DFT results

Silicon on the arsenic site in hexagonal BAs (P6₃/mmc) (1 in 24) was studied in rev-vdW-DF2, where its substitution energy E_sub equals 0.5 eV.